DFT results

Within DFT (PBEsol), InLi5O4 (space group P2/m, No. 10) is found to have a bulk modulus of 99 GPa.

Within BEEF-vdW, NbCu3 (space group P4/mmm) is found to have an elastic Debye temperature of 335.2 K.